| Crystal | Symmetry | Functional | Average volume per atom [Å3/atom] |
|---|---|---|---|
| Li2SiSe3 | Cc | r2SCAN | 23 |